Computed values

| formula | case | functional | remark | Ea from the adsorbed state [eV] | ΔETS with reactants at infinite separation as reference [eV] | reverse barrier from the adsorbed products [eV] | ΔE‡_overall, largest rise from any state to a subsequent one, desorption step included [eV] |
|---|---|---|---|---|---|---|---|
| SiO₂(101) surface (α-cristobalite) bearing 4.9 OH/nm² as single silanols | reaction O-ZrCl3* + H2O → O-ZrCl2(OH)* + HCl (co-reactant's ligand exchange; following O-H* + ZrCl4 → O-ZrCl3* + HCl; the grafted Zr is bonded to one O and one OH of the surface), 1.63 nm² supercell | rev-vdW-DF2//r2SCAN+rVV10 | r2SCAN+rVV10 missed its lab check on barriers | 0.92 | 0.02 | 0.00 | 1.14 |